Computed values

## Cd4SrLi(11-24) (P6/mmm, No. 191)
r²SCAN results
WF: 3.30 eV

## AlMgSi(101) (Pnma, No. 62)
r²SCAN results
WF: 3.72 eV

## Zn2Ag10Ca(101) (Fmmm, No. 69)
r²SCAN results
WF: 3.89 eV

## HfScN2(001) (I4_1/amd, No. 141)
r²SCAN results
WF: 1.96 eV

## InFe7N2(110) (Fm-3m, No. 225)
r²SCAN results
WF: 4.26 eV

## Ir2InO6(100) (P2_1/m, No. 11)
r²SCAN results
WF: 5.88 eV

## Ni4Sc3Y(01-18) (R-3m, No. 166), spin polarization neglected
r²SCAN results
WF: 3.39 eV

## Sc3NbP2 (Pmc21), (010) surface
r²SCAN results
WF: 3.34 eV

## Sc4Se3S(201) (Cmmm, No. 65)
GGA-PBEsol results
WF: 3.08 eV

## Pd5Se2(310) (C2/c, No. 15)
r²SCAN results
WF: 5.06 eV

## NaCl-type YC(311)
r²SCAN results
WF: 2.76 eV

## YB4 (P4/mbm), (211) surface
r²SCAN results
WF: 4.28 eV
lab value: YB4 (phase not stated): work function 3.45 eV (1890 K, effective work function, approximate, thermionic emission)